DFT results

compound; symmetry; case; theory; result
Ga7P2As5; R3m; -; HISS; "calculated Eg^dir 2.161 eV; harmonic mean of the directional hole effective masses 0.183 m₀"
Cs2Na2Mg4SbAs3; I4mm; -; DFT-HSE06; calculated Eg^dir 1.542 eV
RaAlO6I; P312; -; HSEsol; calculated Eg^dir 4.644 eV
Cs4AuHCl2; P2/m; +1% uniaxial strain along [010]; DFT-r2SCAN; calculated Eg^dir 2.792 eV
K4GaI5; I4; with the lattice vectors of Rb4GaI5; DFT-HSE06; calculated Eg^dir 4.184 eV
PoSe2; C2/m; -; DFT (LDA); calculated Eg^dir 0.553 eV
Cs2SeF2Cl4; I4/mmm; +1.5% [110] uniaxial strain; DFT (LDA); calculated Eg^dir 2.579 eV
In2Al2PAs3; Cm; with the lattice vectors of Ga2Al2PAs3; DFT-r2SCAN; calculated Eg^dir 1.413 eV